Calculated properties

gaseous Hf(NMe2)3(NEtMe), name: tris(dimethylamido)(ethylmethylamido)hafnium
functional: G0W0@ωB97X-D3(BJ)//ωB97X-D3(BJ)
remark: not checked against measurements
binding energy of occupied level 7, counted from the highest, with levels of like energy grouped: 12.5 eV
binding energy of occupied level 8, counted from the highest, with levels of like energy grouped: 12.8 eV
binding energy of occupied level 9, counted from the highest, with levels of like energy grouped: 13.2 eV
binding energy of occupied level 10, counted from the highest, with levels of like energy grouped: 13.5 eV
binding energy of occupied level 11, counted from the highest, with levels of like energy grouped: 14.3 eV
binding energy of occupied level 12, counted from the highest, with levels of like energy grouped: 14.7 eV

gaseous WClBr, name: bromochlorotungsten
functional: G0W0@ωB97X-D3(BJ)//ωB97X-D3(BJ)
remark: not checked against measurements; a ground state's spin is unsure
binding energy of occupied level 7, counted from the highest, with levels of like energy grouped: 12.4 eV
binding energy of occupied level 8, counted from the highest, with levels of like energy grouped: 12.7 eV
binding energy of occupied level 9, counted from the highest, with levels of like energy grouped: 13.6 eV
binding energy of occupied level 10, counted from the highest, with levels of like energy grouped: 13.9 eV
binding energy of occupied level 11, counted from the highest, with levels of like energy grouped: 23.8 eV
binding energy of occupied level 12, counted from the highest, with levels of like energy grouped: 24.7 eV

gaseous FeI2(CO), name: carbonyldiiodoiron
functional: G0W0@ωB97X-D3(BJ)//ωB97X-D3(BJ)
remark: not checked against measurements
binding energy of occupied level 7, counted from the highest, with levels of like energy grouped: 10.5 eV
binding energy of occupied level 8, counted from the highest, with levels of like energy grouped: 10.6 eV
binding energy of occupied level 9, counted from the highest, with levels of like energy grouped: 10.9 eV
binding energy of occupied level 10, counted from the highest, with levels of like energy grouped: 11.5 eV
binding energy of occupied level 11, counted from the highest, with levels of like energy grouped: 12.4 eV
binding energy of occupied level 12, counted from the highest, with levels of like energy grouped: 13.1 eV

gaseous BCl2(NH3), name: amminedichloroboron
functional: G0W0@ωB97X-D3(BJ)//ωB97X-D3(BJ)
remark: not checked against measurements
binding energy of occupied level 7, counted from the highest, with levels of like energy grouped: 13.3 eV
binding energy of occupied level 8, counted from the highest, with levels of like energy grouped: 14.5 eV
binding energy of occupied level 9, counted from the highest, with levels of like energy grouped: 18.0 eV
binding energy of occupied level 10, counted from the highest, with levels of like energy grouped: 19.7 eV
binding energy of occupied level 11, counted from the highest, with levels of like energy grouped: 24.3 eV
binding energy of occupied level 12, counted from the highest, with levels of like energy grouped: 25.1 eV

gaseous VCp2, name: bis(cyclopentadienyl)vanadium
functional: G0W0@ωB97X-D3(BJ)//ωB97X-D3(BJ)
remark: not checked against measurements
binding energy of occupied level 7, counted from the highest, with levels of like energy grouped: 12.5 eV
binding energy of occupied level 8, counted from the highest, with levels of like energy grouped: 13.0 eV
binding energy of occupied level 9, counted from the highest, with levels of like energy grouped: 13.5 eV
binding energy of occupied level 10, counted from the highest, with levels of like energy grouped: 13.7 eV
binding energy of occupied level 11, counted from the highest, with levels of like energy grouped: 17.4 eV
binding energy of occupied level 12, counted from the highest, with levels of like energy grouped: 17.8 eV

gaseous V(NtBu)Br3, name: tribromo(tert-butylimido)vanadium
functional: G0W0@ωB97X-D3(BJ)//ωB97X-D3(BJ)
remark: not checked against measurements
binding energy of occupied level 7, counted from the highest, with levels of like energy grouped: 12.4 eV
binding energy of occupied level 8, counted from the highest, with levels of like energy grouped: 13.1 eV
binding energy of occupied level 9, counted from the highest, with levels of like energy grouped: 13.5 eV
binding energy of occupied level 10, counted from the highest, with levels of like energy grouped: 13.8 eV
binding energy of occupied level 11, counted from the highest, with levels of like energy grouped: 14.6 eV
binding energy of occupied level 12, counted from the highest, with levels of like energy grouped: 16.0 eV

gaseous As(CF3), name: (trifluoromethyl)arsenic
functional: G0W0@ωB97X-D3(BJ)//ωB97X-D3(BJ)
remark: not checked against measurements
binding energy of occupied level 7, counted from the highest, with levels of like energy grouped: 16.9 eV
binding energy of occupied level 8, counted from the highest, with levels of like energy grouped: 18.0 eV
binding energy of occupied level 9, counted from the highest, with levels of like energy grouped: 20.2 eV
binding energy of occupied level 10, counted from the highest, with levels of like energy grouped: 20.5 eV
binding energy of occupied level 11, counted from the highest, with levels of like energy grouped: 21.5 eV
binding energy of occupied level 12, counted from the highest, with levels of like energy grouped: 23.6 eV

gaseous Ge(dmamp)2, name: bis(1-dimethylamino-2-methyl-2-propoxo)germanium
functional: G0W0@ωB97X-D3(BJ)//ωB97X-D3(BJ)
binding energy of occupied level 7, counted from the highest, with levels of like energy grouped: 10.9 eV
binding energy of occupied level 8, counted from the highest, with levels of like energy grouped: 12.0 eV
binding energy of occupied level 9, counted from the highest, with levels of like energy grouped: 12.0 eV
binding energy of occupied level 10, counted from the highest, with levels of like energy grouped: 12.6 eV
binding energy of occupied level 11, counted from the highest, with levels of like energy grouped: 12.6 eV
binding energy of occupied level 12, counted from the highest, with levels of like energy grouped: 13.1 eV

gaseous Ru(C2H4)(CO), name: carbonyl(ethylene)ruthenium
functional: G0W0@ωB97X-D3(BJ)//ωB97X-D3(BJ)
remark: not checked against measurements; a ground state's spin is unsure
binding energy of occupied level 7, counted from the highest, with levels of like energy grouped: 14.3 eV
binding energy of occupied level 8, counted from the highest, with levels of like energy grouped: 14.5 eV
binding energy of occupied level 9, counted from the highest, with levels of like energy grouped: 14.7 eV
binding energy of occupied level 10, counted from the highest, with levels of like energy grouped: 15.8 eV
binding energy of occupied level 11, counted from the highest, with levels of like energy grouped: 17.9 eV
binding energy of occupied level 12, counted from the highest, with levels of like energy grouped: 19.2 eV

gaseous FeMe, name: methyliron
functional: G0W0@ωB97X-D3(BJ)//ωB97X-D3(BJ)
remark: not checked against measurements
binding energy of occupied level 7, counted from the highest, with levels of like energy grouped: 11.1 eV
binding energy of occupied level 8, counted from the highest, with levels of like energy grouped: 13.5 eV
binding energy of occupied level 9, counted from the highest, with levels of like energy grouped: 13.6 eV
binding energy of occupied level 10, counted from the highest, with levels of like energy grouped: 21.3 eV

gaseous WO2(NEtMe)2, name: bis(ethylmethylamido)dioxotungsten
functional: G0W0@ωB97X-D3(BJ)//ωB97X-D3(BJ)
remark: not checked against measurements
binding energy of occupied level 7, counted from the highest, with levels of like energy grouped: 12.3 eV
binding energy of occupied level 8, counted from the highest, with levels of like energy grouped: 12.6 eV
binding energy of occupied level 9, counted from the highest, with levels of like energy grouped: 12.7 eV
binding energy of occupied level 10, counted from the highest, with levels of like energy grouped: 12.9 eV
binding energy of occupied level 11, counted from the highest, with levels of like energy grouped: 13.4 eV
binding energy of occupied level 12, counted from the highest, with levels of like energy grouped: 13.6 eV

gaseous nBuNH2, name: butylamine
functional: G0W0@ωB97X-D3(BJ)//ωB97X-D3(BJ)
binding energy of occupied level 7, counted from the highest, with levels of like energy grouped: 14.2 eV
binding energy of occupied level 8, counted from the highest, with levels of like energy grouped: 15.1 eV
binding energy of occupied level 9, counted from the highest, with levels of like energy grouped: 15.9 eV
binding energy of occupied level 10, counted from the highest, with levels of like energy grouped: 17.2 eV
binding energy of occupied level 11, counted from the highest, with levels of like energy grouped: 19.5 eV

gaseous SiCpMe3, name: (cyclopentadienyl)trimethylsilane
functional: G0W0@ωB97X-D3(BJ)//ωB97X-D3(BJ)
binding energy of occupied level 7, counted from the highest, with levels of like energy grouped: 13.8 eV
binding energy of occupied level 8, counted from the highest, with levels of like energy grouped: 13.9 eV
binding energy of occupied level 9, counted from the highest, with levels of like energy grouped: 14.3 eV
binding energy of occupied level 10, counted from the highest, with levels of like energy grouped: 14.6 eV
binding energy of occupied level 11, counted from the highest, with levels of like energy grouped: 15.6 eV
binding energy of occupied level 12, counted from the highest, with levels of like energy grouped: 17.1 eV

gaseous ZrH(iPr)3, name: hydridotriisopropylzirconium
functional: G0W0@ωB97X-D3(BJ)//ωB97X-D3(BJ)
remark: not checked against measurements
binding energy of occupied level 7, counted from the highest, with levels of like energy grouped: 13.6 eV
binding energy of occupied level 8, counted from the highest, with levels of like energy grouped: 13.9 eV
binding energy of occupied level 9, counted from the highest, with levels of like energy grouped: 14.2 eV
binding energy of occupied level 10, counted from the highest, with levels of like energy grouped: 14.7 eV
binding energy of occupied level 11, counted from the highest, with levels of like energy grouped: 15.4 eV
binding energy of occupied level 12, counted from the highest, with levels of like energy grouped: 15.7 eV

gaseous TiF3(NH2), name: amidotrifluorotitanium
functional: G0W0@ωB97X-D3(BJ)//ωB97X-D3(BJ)
remark: not checked against measurements
binding energy of occupied level 7, counted from the highest, with levels of like energy grouped: 16.2 eV
binding energy of occupied level 8, counted from the highest, with levels of like energy grouped: 17.6 eV
binding energy of occupied level 9, counted from the highest, with levels of like energy grouped: 27.1 eV
binding energy of occupied level 10, counted from the highest, with levels of like energy grouped: 36.0 eV

gaseous AsOBr2, name: dibromooxoarsenic
functional: G0W0@ωB97X-D3(BJ)//ωB97X-D3(BJ)
remark: not checked against measurements
binding energy of occupied level 7, counted from the highest, with levels of like energy grouped: 11.9 eV
binding energy of occupied level 8, counted from the highest, with levels of like energy grouped: 12.0 eV
binding energy of occupied level 9, counted from the highest, with levels of like energy grouped: 12.2 eV
binding energy of occupied level 10, counted from the highest, with levels of like energy grouped: 13.1 eV
binding energy of occupied level 11, counted from the highest, with levels of like energy grouped: 13.8 eV
binding energy of occupied level 12, counted from the highest, with levels of like energy grouped: 14.2 eV